Computed values

PET-OMat-S (machine-learned potential) run on indium gallium sulfide InGa5S6, ultrathin sheet (remark: doubtful: the cell and its end members may not have kept one structure) finished: enthalpy of mixing from the two-dimensional end members InS and GaS of the same structure type = 9.261 meV atom⁻¹